DFT results

tetragonal ordered Cd₀.₈Zn₀.₂O in I4/m by DFT-PBE -> ρ 7.594 g/cm3, nearest-neighbor distance averaged over all atoms 2.256 Å, unit-cell edge length a 7.420 Å, cell parameter along the c axis 4.727 Å, mean bond length between the Cd site and its 6 nearest neighbours 2.382 Å
trigonal In₆N₅P in P3m1, (0001) in-plane biaxial strain of -1.6% by GFN1-xTB (tight binding) -> mean atomic volume 18.4 Å³/atom
rhombohedral TaAlK₄Cl₁₂ in R-3m by DFT-PBEsol -> calculated minimum direct band gap 1.271 eV
monoclinic Mn₄LuBaO₇ in Cc by PBE+U -> mean atomic volume 14.5 Å³/atom
orthorhombic Mo₃CB₂ in Amm2 by PET-OMAD-S (machine-learned potential) -> mean atomic volume 10.8 Å³/atom
orthorhombic CaCdF₄ in Cmmm by PET-MAD-S 1.6 (machine-learned potential) -> mean atomic volume 15.5 Å³/atom
Ti2Pt3Se10 in P-3m1, +2.4% biaxial strain in the (0001) plane by GFN1-xTB (tight binding) -> D(E) averaged from about 0.4 eV below to about 0.4 eV above EF 0.842 states/eV per atom, E_strain 5.398 meV atom⁻¹, mean in-plane stress (negative in compression) 2.052 GPa
hexagonal TaMoS₄ in P-6m2 by r2SCAN+D3(BJ) -> mean atomic volume 18.7 Å³/atom
hexagonal germanium carbide in P6₃/mmc by GFN1-xTB (tight binding) (remark: doubtful: it relaxed to a cell whose proportions differ from the given one's by over 8%; without LO-TO splitting) -> highest Γ-point phonon frequency 808 cm⁻¹
trigonal Bi₃Sn₂In₃Au₇ in P3m1 by PET-MAD-S 1.6 (machine-learned potential) (remark: without LO-TO splitting) -> highest Γ-point phonon frequency 141 cm⁻¹
tetragonal ordered ZnS₀.₅Se₀.₅ in P-4m2 by DFT-r2SCAN (remark: doubtful: it includes the strain energy of another functional's geometry) -> formation energy -0.90 eV atom⁻¹
monoclinic In₂Cd₃GeO₈ in Cm by DFT-PBE (remark: doubtful: it includes the strain energy of another functional's geometry) -> formation energy -1.30 eV atom⁻¹